DFT results

compound & space group & functional & result \\
\hline
AlRhMo & #107 & HSE06 hybrid DFT & density of states within about 0.2 eV of the Fermi level 0.442 states/eV per atom; mean Fermi velocity 3.501 10⁵ m/s; shear modulus (Hill average) 129.8 GPa; Young's modulus (Hill average) 329.2 GPa; Poisson's ratio (Hill average) 0.268; longitudinal speed of sound in a polycrystal 6.775 km/s \\
InHCl$_{2}$ & #166 & HSE06 hybrid DFT & computed band gap 3.70 eV \\